Calculated properties

Formula; Space group; Method; Result
K2CoBr2Cl4; No. 12; r2SCAN+U+rVV10; "threshold photon energy ħω_ib for interband absorption 0.40 eV; solar absorptance at zero transmittance 78 %; daylight transmittance of a 10 nm film 89 %; width of the hyperbolic region 0.00 eV; interband ε2 averaged over 800–2500 nm 6.8"
CrNi2Rh5; No. 139; DFT (r2SCAN); "chromium 3d density of states at the Fermi energy per eV per chromium atom 0.81; nickel 3d density of states at the Fermi energy per eV per nickel atom 1.18; rhodium 4d density of states at the Fermi energy per eV per rhodium atom 0.85"
La2CuIn; No. 123; DFT (r2SCAN); "lanthanum 5d density of states at the Fermi energy per eV per lanthanum atom 1.05; lanthanum 4f density of states at the Fermi energy per eV per lanthanum atom 0.10; copper 3d density of states at the Fermi energy per eV per copper atom 0.14; indium 5s density of states at the Fermi energy per eV per indium atom 0.047; indium 5p density of states at the Fermi energy per eV per indium atom 0.41"
LaNiAl; No. 62; DFT (r2SCAN); "5d-projected electron count per La site in the occupied bands 2.4; lanthanum 5d band centre (filled states only, Fermi level at zero) -2.31 eV; 4f-projected electron count per La site in the occupied bands 0.2; lanthanum 4f band centre (filled states only, Fermi level at zero) -1.64 eV; 3d-projected electron count per Ni site in the occupied bands 8.9; nickel 3d band centre (filled states only, Fermi level at zero) -1.98 eV"